DFT results

When BaAg6Sn2 (space group P4/mmm) is calculated with r2SCAN+rVV10, the compression modulus is 70 GPa. When Sc₂Rh₃Zn (space group P3̄m1) is calculated with r²SCAN, the compression modulus is 161 GPa. When La₃AlBr₃ (space group Pm3̄m) is calculated with r2SCAN+rVV10, the compression modulus is 45 GPa. We ran r2SCAN+rVV10 on BeSnP₂ (space group I4̄2d) and found that its compression modulus is 81 GPa. We ran PBEsol on Ni2HfSi (space group P63/mmc) and found that its compression modulus is 198 GPa. We ran r2SCAN+rVV10 on K3GaSe3 (space group P21/c) and found that its compression modulus is 20 GPa. When ordered Mg₀.₂₅Hg₀.₇₅S (space group P4̄3m) is calculated with r²SCAN, the compression modulus is 59 GPa. We ran r²SCAN on CdTi₂O₅ (space group Cmcm) and found that its compression modulus is 173 GPa. We ran r²SCAN on Ti₃MnB₄ (space group Pmmm) and found that its compression modulus is 219 GPa. When Lu₄HfN₅ (space group I4/mmm) is calculated with r²SCAN, the compression modulus is 204 GPa. When MgW₂O₆ (space group Pmn2₁) is calculated with r2SCAN+U+rVV10, the compression modulus is 146 GPa. We ran r²SCAN on KBi₅Nb₄O₁₈ (space group Cm) and found that its compression modulus is 60 GPa. We ran r²SCAN on LaAl3Ge3 (space group R-3) and found that its compression modulus is 64 GPa. We ran r2SCAN+rVV10 on CuCrAs₂S₆ (space group C2) and found that its compression modulus is 36 GPa. We ran r2SCAN+rVV10 on LaScAl4 (space group R-3m) and found that its compression modulus is 80 GPa. We ran r2SCAN+rVV10 on Bi₂TeBr (space group R3̄m) and found that its compression modulus is 24 GPa. When K₂CrO₃ (space group Cmc2₁) is calculated with r²SCAN, the compression modulus is 46 GPa. We ran r2SCAN+rVV10 on Y₅NiS₄ (space group C2/m) and found that its compression modulus is 88 GPa. When RuSn₂ (space group I4/mcm) is calculated with r²SCAN, the compression modulus is 133 GPa. When Hf3C2O (space group C2/m) is calculated with r2SCAN+rVV10, the compression modulus is 236 GPa. We ran r²SCAN on YSc₅N₆ (space group C2/m) and found that its compression modulus is 203 GPa. We ran r²SCAN on ZnMnO3 (space group R3c) and found that its compression modulus is 221 GPa. When Na2UTe2O10 (space group C2/m) is calculated with r2SCAN+rVV10, the compression modulus is 83 GPa. We ran r²SCAN on thortveitite-type calcium pyroarsenate (space group C2/m) and found that its compression modulus is 88 GPa.